DFT results

formula & symmetry & system & theory & remark & result & expt. \\
\hline
ordered AlSe$_{0.5}$S$_{0.5}$ & P6$_{3}$mc, no. 186 & - & HSE06@PBE & - & calculated energy gap 1.92 eV & - \\
ordered CdS$_{0.6}$Se$_{0.4}$(11$\bar{2}$0) surface & R3m, no. 160 & 8.5 Å film & GGA-PBE & - & ionization energy 5.89 eV & - \\
spinel nickel orthogermanate & - & - & LDA & doubtful & maximum atom-resolved spin moment 1.518 μB & ordered moment 2.2 μB (spinel, for Ni, neutron diffraction) \\
βII-trilithium vanadate & - & - & GGA-PBEsol & doubtful & reciprocal of the direction-averaged inverse hole effective mass 2.845 m_e & - \\
ordered InP$_{0.5}$Sb$_{0.5}$(11$\bar{2}$0) surface & R3m, no. 160 & 8.8 Å film & GGA-PBE & - & calculated smallest direct gap 0.938 eV & - \\
half-Heusler ZrPtSn(110) surface & - & 13.6 Å film & r2SCAN+D3(BJ) & doubtful: it includes the strain energy of another functional's geometry & surface energy γ 2.20 J/m² & - \\
alpha-trilithium nitride(10$\bar{1}$0) surface & - & 9.4 Å film & r²SCAN & doubtful: it includes the strain energy of another functional's geometry & surface energy γ 0.56 J/m² & - \\
Ga$_{2}$AlAs$_{2}$Sb(100) surface & I$\bar{4}$m2, no. 119 & 8.4 Å film & GGA-PBE & - & surface energy γ 0.54 J/m² & - \\